Computed values

- NaInSe2 (R-3m), (10-11) surface: r2SCAN+rVV10 surface energy per unit area 0.53 J/m^2